NiAu8 [I4/mmm], +1% uniaxial strain along [100]; DFT (PBEsol); volume 16.3 Å³/atom
NbIrCuAl [F-43m]; BEEF-vdW; volume 15.0 Å³/atom